## PtPbBiO6 (space group P312), +2.4% biaxial strain in the (0001) plane, other dimensions held
r²SCAN+rVV10 results
theoretical band gap: 0.00 eV

## SrMgS2O8 (space group R-3)
evGW0@r²SCAN results
theoretical band gap: 9.75 eV

## IrBiS (space group Pca21), on the lattice of IrSbS
rev-vdW-DF2 results
theoretical band gap: 0.58 eV

## V3Ru (space group Cmcm)
HSE06 hybrid DFT results
theoretical band gap: 0.00 eV

## GeSi2 (space group P-3m1)
GW (G₀W₀@LDA) results
theoretical band gap: 0.87 eV

## ordered Ba0.5Sr1.5AuO2I (space group Cm)
HSE06 hybrid DFT results
theoretical band gap: 3.58 eV

## Cu2AlBS4 (space group I-4)
optB88-vdW results
theoretical band gap: 2.05 eV

## Co3Ag2Ni (space group C2/m)
PBEsol+DMFT results
theoretical band gap: 0.00 eV

## ordered Na1.5Li0.5SrO2 (space group Cm), +1% isotropic strain within the (100) plane
HSE06 hybrid DFT results
theoretical band gap: 4.37 eV

## BN (space group Fmm2), at p = 0.5 GPa
PBE0 results
theoretical band gap: 5.34 eV
experimental value: BN (hexagonal, P63/mmc) at ambient pressure: band gap = 6.4 eV (approximate)

## Pd2ZnAl (space group P4/mmm), lattice parameters set to Pd2AuAl values
HSE06 hybrid DFT results
theoretical band gap: 0.00 eV

## SrNi2Si2N (space group I4/mmm), uniaxially strained by +1% along [100]
DFT-LDA results
theoretical band gap: 0.00 eV

## Ga3NP2 (space group Imm2)
B1WC results
theoretical band gap: 1.20 eV

## Ba3MgO4 (space group Pmmm)
r2SCAN meta-GGA results
theoretical band gap: 2.04 eV

## Ti2TaRh (space group P4/mmm)
LAK results
theoretical band gap: 0.00 eV

## SiS2F5 (space group C2/m)
MS-B86bl results
theoretical band gap: 0.00 eV

## BaSr3Ni4Si4 (space group I4mm)
HSE06 hybrid DFT results
theoretical band gap: 0.00 eV

## ordered Sr0.25Ba0.75S (space group P4/mmm)
DD-RSH-CAM results
theoretical band gap: 3.76 eV

## LaRhTe (space group F-43m), lattice parameters set to ScRhTe values
HSEsol+SOC results
theoretical band gap: 1.17 eV

## Ta2O5 (space group Cmmm), +3.6% isotropic strain within the (100) plane
HSE06 hybrid DFT results
theoretical band gap: 3.54 eV
experimental value: unstrained Ta2O5 (phase not stated): band gap = 4.0 eV

## Ga2AlB2As5 (space group R3m)
r²SCAN0+SOC results
theoretical band gap: 1.63 eV

## AgPbTeF (space group P4/nmm), at p = 1.5 GPa
r²SCANh results
theoretical band gap: 1.59 eV

## PbSi2CGe2 (space group Imm2), lattice parameters set to SnSi2CGe2 values
HSE06 hybrid DFT results
theoretical band gap: 0.00 eV

## CaPbF6 (space group R-3)
TASK results
theoretical band gap: 5.40 eV